Computed values

## clean (0001) facet of Ru, iodoethane adsorbed, surface cell area 1.01 nm²
r2SCAN+rVV10 results
shortest adsorbate–surface I–Ru distance (I of the adsorbate, Ru of the surface): 2.68 Å
maximum relative elongation of the molecule's C–I bonds on adsorption: 4 %
Q_Bader(adsorbate): 0.11 e